First-principles data

At the DFT (PBE) level, ordered Ge0.5Si0.5O2 [P3] (ordered, space group P3, 50% unlike pairs) shows an energy relative to the P321 ordering of 4.328 meV per atom.